Calculated properties

Compound & Symmetry & Case & measured & Functional & Remark & Result \\
\hline
Al$_3$B$_5$P$_8$ & No. 156 & in the unit cell of Al$_3$B$_5$As$_8$ & - & r2SCAN+D3(BJ) & - & density of states within about 0.4 eV of the Fermi level 0.274 states/eV per atom \\
Pd4Au3Ag2In3 & P-3m1 & at 3 GPa & - & vdW-DF-cx & - & density of states within about 0.4 eV of the Fermi level 0.329 states/eV per atom \\
SbGe$_2$BiSe$_5$ & No. 156 & - & - & DFT (PBEsol) & doubtful: it includes the strain energy of another functional's geometry & formation energy -0.28 eV/atom \\
Bi$_2$CoTe$_4$ & No. 166 & - & - & DFT-LDA & doubtful & formation energy -0.01 eV/atom \\
tetragonal BaCaO6Ti2 & P4/mmm & -1% uniaxial strain along [110] & - & DFT (r2SCAN) & - & mean transverse strain 0.240 % \\
Ni$_3$Co$_3$Fe$_2$ & No. 99 & (110) in-plane biaxial strain of +4.5% & - & EAM (force field) & - & volume 11.9 Å³/atom \\
Hf$_3$Si$_3$N$_8$ & No. 174 & - & - & WC & doubtful: it includes the strain energy of another functional's geometry & formation energy -1.24 eV/atom \\
Mg$_6$S$_5$Se & No. 156 & - & - & DFT-LDA & - & volume 23.0 Å³/atom \\
GeSb$_2$Se$_2$Te$_2$ & - & 2D sheet & - & HSE06@PBE & doubtful & electron affinity 5.30 eV \\
Ag$_2$FCl & No. 123 & - & - & PET-MAD-S 1.6 (machine-learned potential) & - & volume 18.2 Å³/atom \\
cuprite dicopper oxide & - & (001) in-plane biaxial strain of +2.4% & unstrained Cu2O (Pn-3m): band gap 2.1 eV (direct) & PBEsol+D3(BJ) & - & calculated band gap 0.44 eV \\
Al$_2$Ba & No. 227 & in the unit cell of CaAl$_2$ & - & DFT (r2SCAN) & - & density of states within about 0.2 eV of the Fermi level 0.444 states/eV per atom; shear modulus (Hill average) 54.15 GPa; Young's modulus (Hill average) 135.2 GPa; elastic constant C11 158.2 GPa; elastic constant C12 55.25 GPa; elastic constant C44 56.03 GPa \\